DFT results

According to r2SCAN+rVV10, PN4H8I in P4/nbm, #125 has an E_form of -0.5 eV atom⁻¹. At the r2SCAN+rVV10 level, TaV3Se8 in R-3m, #166 shows a density of states at the Fermi level of 0.37 per eV per atom. According to r2SCAN, Zr3ZnIn in P2_1/m, #11 has an absolute value of eQV_zz/h at the indium nucleus of 159 MHz and a highest-frequency In NQR line of 26.2 MHz. At the r2SCAN level, Ag5Al2F12 in C2/m, #12 shows a C11 of 108 GPa, a C12 of 57.9 GPa, a C13 of 55.1 GPa, a C22 of 133 GPa, a C23 of 39.2 GPa and a C33 of 58.7 GPa. At the r2SCAN level, CaCu3 in R-3m, #166 shows a minimum Cu–Cu interatomic distance of 2.48 Å and a NN Ca–Cu separation of 2.97 Å. At the r2SCAN level, Sc3Pt4Al4 in Immm, #71 shows a volume per atom of 17 Å³ per atom. According to r2SCAN, Sc4CoRh2In in R-3m, #166 has a NN Sc–Co separation of 2.67 Å, a NN Sc–Rh separation of 2.73 Å and a NN Sc–In separation of 2.92 Å. According to r2SCAN+rVV10 shifted to the HSE06 gap, GdScCCl2 in P3m1, #156 has a n(0) of 2.63, a high-frequency dielectric constant of 6.90, an index of refraction at 589 nm of 2.88, a double refraction at long wavelengths of 0.345, a birefringence value (Δn) at λ = 589 nm of 0.293 and a direct absorption onset at α = 1 μm⁻¹ of 1.56 eV.